With DD-r2SCANH, we obtain for the scandium gallium bromide ScGaBr6 in Fm-3m, cubic a computed Eg^dir of 2.142 eV.